Computed values

Calculations on an ordered Ga0.2Al0.8As0.6Sb0.4(11-20) slab [R3m] (film thickness 4.2 Å) with DFT (PBE) yield an E_vac − E_VBM of 5.33 eV. Calculations on a nanosheet of rhombohedral indium monoselenide (1L nanosheet) with TPSS yield an E_vac − E_VBM of 6.06 eV.